Q: What does r2SCAN meta-GGA give for La$_{2}$Pd$_{4}$Sn$_{3}$Ge in P$\bar{4}$m2, no. 115?
A: The distance between the nearest palladium and germanium atoms is 2.62 Å, the distance between the nearest palladium and tin atoms is 2.62 Å and the distance between the nearest lanthanum and tin atoms is 3.44 Å.

Task: estimate the r2SCAN meta-GGA result for K2SrTh2Mo6O24 in P-1.
Answer: distance between the nearest molybdenum and oxygen atoms 1.72 Å, distance between the nearest thorium and oxygen atoms 2.27 Å, distance between the nearest strontium and oxygen atoms 2.49 Å and distance between the nearest potassium and oxygen atoms 2.61 Å

Task: estimate the r2SCAN meta-GGA result for Fe$_{3}$RuRh$_{6}$ in P2$_{1}$/m, no. 11.
Answer: distance between the nearest iron and rhodium atoms 2.56 Å and smallest ruthenium–ruthenium separation d$_{min}$ 2.63 Å

Task: estimate the r2SCAN meta-GGA result for AuNSc3 in Pm-3m.
Answer: distance between the nearest scandium and nitrogen atoms 2.19 Å and distance between the nearest scandium and gold atoms 3.10 Å